DFT results

* Co (space group Fm-3m): r²SCAN net spin moment 1.82 Bohr magnetons per atom; vs expt.: saturation moment per atom = 1.7 μB (fcc, approximate value)
* Au2CuSn (space group P4mm): PET-MAD-S 1.6 (machine-learned potential) isotropic shear modulus μ (Hill approximation) 15.55 GPa, modulus of elasticity (Hill average) 44.28 GPa, VRH Poisson's ratio 0.424, longitudinal wave speed cL in a polycrystal 2.965 km s⁻¹, S-wave velocity of the polycrystalline material 1.078 km s⁻¹, elastic Debye temperature θD 139.4 K
* Si2As2O (space group Cmc2_1), (100)-plane biaxial strain: -2.25%: PBEsol me* 0.36 m_0
* B2 AuY: PBEsol average DOS within approximately ±0.2 eV of the Fermi level 0.607 states/eV per atom, mean carrier speed at the Fermi energy 6.101 10⁵ m/s, melting point 1827 K; vs expt.: melting point = 1873 K (B2)
* TaCoRe (space group P3m1): MACE-MPA-0 (machine-learned potential) C44 55.76 GPa, VRH Poisson's ratio 0.390, longitudinal wave speed cL in a polycrystal 4.515 km s⁻¹, S-wave velocity of the polycrystalline material 1.918 km s⁻¹, elastic Debye temperature θD 262.6 K
* In2Ga2S2TeSe (space group P3m1): PBE+D3(BJ) density 4.995 g/cc, average nearest-neighbour interatomic distance 2.566 angstrom
* ZrSSe (space group P3m1), in the unit cell of SnSSe: HSE06@PBE calculated Eg 1.50 eV; vs expt.: ZrSSe (P-3m1): band gap = 1.46 eV (single crystal, n-type, approximate)
* Li2SnWO6 (space group P4/m), at 2.5 GPa: PBEsol volumetric strain -1.619 %
* Ga2GeSiO7 (space group Cm): MACE-MPA-0 (machine-learned potential) volume per atom 11.4 Å³ per atom
* cupric oxide (space group P4_2/mmc): RPBE+U average DOS within approximately ±0.2 eV of the Fermi level 0.530 states/eV per atom, mean carrier speed at the Fermi energy 3.184 10⁵ m/s
* Mn2AuAl (space group P4/mmm): MACE-MPA-0 (machine-learned potential) volume per atom 14.8 Å³ per atom
* ZrPbSi2O8 (space group Pmmm), at 10 GPa: PBEsol volume per atom 10.4 Å³ per atom
* zincblende magnesium selenide: PET-OMat-S (machine-learned potential) volume per atom 27.0 Å³ per atom
* stage-2 lithiated graphite (LiC12): rev-vdW-DF2 E_f -0.06 eV/atom
* Be3AlPBi2 (space group P-6m2), at 8 GPa: SevenNet-0 (machine-learned potential) volume per atom 18.2 Å³ per atom
* TiRuV4W2O20 (space group Pm), [001] axis strained uniaxially by -1.2%: PET-OMAD-S (machine-learned potential) volume per atom 15.3 Å³ per atom
* ScLuO3 (space group P3m1): PBE calculated direct gap Eg,dir 4.051 eV
* Ti2Pd (space group I4/mmm), in the unit cell of Hf2Pd: LDA average DOS within approximately ±0.2 eV of the Fermi level 0.824 states/eV per atom, mean carrier speed at the Fermi energy 3.313 10⁵ m/s
* CsCl-type MgPd (space group Pm-3m): r²SCAN average DOS within approximately ±0.2 eV of the Fermi level 0.413 states/eV per atom, direction-averaged ωp 7.719 eV, directionally averaged resistivity–mean free path product 8.161 10⁻¹⁶ Ω m²
* alpha-GeTe (space group R3m), at 6 GPa: r²SCAN calculated direct gap Eg,dir 0.312 eV
* vanadyl molybdate (space group I4mm): PBEsol E_f -2.08 eV/atom
* Ba3Ti2NbO9 (space group Cmmm): RPBE (remark: doubtful) average DOS within approximately ±0.4 eV of the Fermi level 0.203 states/eV per atom
* Pt6Ge2Si (space group P-6): r²SCAN volume per atom 15.2 Å³ per atom
* Y2Co17C (space group C2/m): PBE net spin moment 1.17 Bohr magnetons per atom
* AgScS2 (space group R3m): PBEsol volume per atom 20.0 Å³ per atom
* GeSnSi4N8 (space group P1): PBEsol lattice parameter along the a axis 5.775 angstrom, unit-cell edge length b 5.803 angstrom, c-axis length 5.808 angstrom, density 4.599 g/cc, average nearest-neighbour interatomic distance 1.762 angstrom, shortest bond length from Si to its first coordination sphere 1.699 angstrom
* Rb2O6IBr (space group R3m), (10-10)-plane biaxial strain: +0.5%: PET-OMat-S+D3(BJ) (machine-learned potential) volume per atom 18.7 Å³ per atom
* MgZn2Te3 (space group Imm2), +3% biaxial strain in the (001) plane, other dimensions held: PET-OMAD-S (machine-learned potential) strain energy Es 14.56 meV/atom, mean in-plane stress σ∥ (positive = tensile) 2.453 GPa
* Sr3HfRuO7 (space group I4mm), (001)-plane biaxial strain: -0.8%: PBE (remark: doubtful) net spin moment 0.17 Bohr magnetons per atom
* Y2CdSe4 (space group P3m1), P3m1 ordered phase, 25% dissimilar pairs: MACE-MPA-0+D3(BJ) (machine-learned potential) volume per atom 33.0 Å³ per atom
* ordered Mg0.5Zn0.5O (space group C2/m), uniaxial strain ∥ [010]: +3%, transverse dimensions constant: rigid-ion Morse (force field) strain energy Es 7.848 meV/atom, uniaxial stress (+ tensile, − compressive) 8.700 GPa
* selenium (space group C2/m): LDA (remark: doubtful: the k-mesh, or the interpolation on it, may be too coarse) average DOS within approximately ±0.2 eV of the Fermi level 0.159 states/eV per atom